Calculated properties

| compound | space group | system | functional | remark | result |
|---|---|---|---|---|---|
| NbW₃Mo | Fmm2, orthorhombic | +2% uniaxial strain along [010] | DFT-r2SCAN | doubtful | ΔE vs. the undeformed cell 5.800 meV/atom |
| W₃S₂Se₂Te₂ | P3m1, trigonal | -2% biaxial strain in the (0001) plane | MACE-MPA-0+D3(BJ) (machine-learned potential) | - | ΔE vs. the undeformed cell 10.15 meV/atom; half-trace of the in-plane stress tensor (compression negative) -3.995 GPa |
| LuGaB₂O₆ | R3̄, rhombohedral | +3% biaxial strain in the (0001) plane, other dimensions held | SevenNet-0 (machine-learned potential) | - | ΔE vs. the undeformed cell 23.17 meV/atom; half-trace of the in-plane stress tensor (compression negative) 11.56 GPa |
| Ga2IBr | C2/m | -1.6% biaxial strain in the (001) plane | PET-MAD-S 1.6+D3(BJ) (machine-learned potential) | - | ΔE vs. the undeformed cell 2.811 meV/atom; half-trace of the in-plane stress tensor (compression negative) -0.840 GPa |
| ilmenite-type ZnSiO₃ | R3̄, rhombohedral | +1.2% uniaxial strain along [0001] | DFT-r2SCAN | - | ΔE vs. the undeformed cell 1.090 meV/atom; σ (uniaxial, tension positive) 3.443 GPa |
| Au₄Ag₂Cd₃ | C2/m, monoclinic | -2.4% biaxial strain in the (010) plane | r2SCAN+D3(BJ) | doubtful | ΔE vs. the undeformed cell 10.40 meV/atom |
| NiCuAl₄ | P3m1, trigonal | -1% biaxial strain in the (10-10) plane | PET-OMat-S (machine-learned potential) | - | ΔE vs. the undeformed cell 1.522 meV/atom; half-trace of the in-plane stress tensor (compression negative) -1.797 GPa |
| In₅GaAlN₇ | R3m, rhombohedral | -1.5% uniaxial strain along [0001] | GFN1-xTB (tight binding) | - | ΔE vs. the undeformed cell 1.151 meV/atom; σ (uniaxial, tension positive) -1.865 GPa |
| FeGaO4 | I41md | +1.6% biaxial strain in the (001) plane, other dimensions held | DFT-r2SCAN | doubtful | ΔE vs. the undeformed cell 6.592 meV/atom |
| Ca₂Ni₂O₅ | P4/mmm, tetragonal | +3.6% biaxial strain in the (110) plane | DFT-r2SCAN | - | ΔE vs. the undeformed cell 25.23 meV/atom; half-trace of the in-plane stress tensor (compression negative) 9.713 GPa |
| Sn2Te2Se | Cmc21 | -2.25% uniaxial strain along [100] | PET-MAD-S 1.6 (machine-learned potential) | - | ΔE vs. the undeformed cell 1.949 meV/atom; σ (uniaxial, tension positive) -0.898 GPa |
| Ta₅Al | Cmmm, orthorhombic | +2.25% uniaxial strain along [010], other dimensions held | MACE-MPA-0 (machine-learned potential) | - | ΔE vs. the undeformed cell 7.237 meV/atom; σ (uniaxial, tension positive) 5.687 GPa |
| Ga3Al2As5 | I-4m2 | +2% biaxial strain in the (001) plane | DFT-PBEsol | - | ΔE vs. the undeformed cell 5.876 meV/atom; half-trace of the in-plane stress tensor (compression negative) 2.075 GPa |
| Cd2Mg4S5Se | P3m1 | +1.5% shear strain between [11-20] and [0001] | PET-MAD-S 1.6 (machine-learned potential) | - | ΔE vs. the undeformed cell 0.340 meV/atom; shearing stress 0.270 GPa |
| CuNbO₃ | C2/m, monoclinic | +0.5% uniaxial strain along [001] | PET-MAD-S 1.6 (machine-learned potential) | - | ΔE vs. the undeformed cell 0.083 meV/atom; σ (uniaxial, tension positive) 0.373 GPa |
| ordered CdSe₀.₇₅Te₀.₂₅ | Cm, monoclinic | -1.2% biaxial strain in the (100) plane | DFT-PBEsol | - | ΔE vs. the undeformed cell 2.422 meV/atom; half-trace of the in-plane stress tensor (compression negative) -0.969 GPa |
| V₃Cr₃Ge₂ | Pmm2, orthorhombic | +3% shear strain between [010] and [001] | PET-OMat-S (machine-learned potential) | - | ΔE vs. the undeformed cell 3.860 meV/atom; shearing stress 3.200 GPa |
| Zr₅TaGe₄ | P4/m, tetragonal | +2% biaxial strain in the (001) plane, other dimensions held | DFT-r2SCAN | - | ΔE vs. the undeformed cell 15.77 meV/atom; half-trace of the in-plane stress tensor (compression negative) 6.427 GPa |
| Ba₂Pt₄GeSb₃ | P4̄m2, tetragonal | +1.6% biaxial strain in the (110) plane | MACE-MPA-0 (machine-learned potential) | - | ΔE vs. the undeformed cell 3.144 meV/atom; half-trace of the in-plane stress tensor (compression negative) 1.290 GPa |
| C₁₂H₁₆Cl₂AuN₄O₂ | P1̄, triclinic | -1.6% biaxial strain in the (001) plane | r2SCAN+D3(BJ) | - | ΔE vs. the undeformed cell 0.298 meV/atom; half-trace of the in-plane stress tensor (compression negative) -0.349 GPa |
| PtCu₃ | P4/nmm, tetragonal | +2.4% biaxial strain in the (001) plane, other dimensions held | DFT-r2SCAN | doubtful | ΔE vs. the undeformed cell 15.98 meV/atom |
| Li₃SeH | Pm3̄m, cubic | -0.5% biaxial strain in the (111) plane | DFT (LDA) | - | ΔE vs. the undeformed cell 0.233 meV/atom; half-trace of the in-plane stress tensor (compression negative) -0.594 GPa |
| RbSeO₂F | P2₁/m, monoclinic | -0.8% biaxial strain in the (001) plane | MACE-MPA-0 (machine-learned potential) | - | ΔE vs. the undeformed cell 0.358 meV/atom; half-trace of the in-plane stress tensor (compression negative) -0.320 GPa |
| NaAgCdSeS | P3m1, trigonal | -1.5% uniaxial strain along [1-100] | vdW-DF2 | - | ΔE vs. the undeformed cell 0.538 meV/atom; σ (uniaxial, tension positive) -0.416 GPa |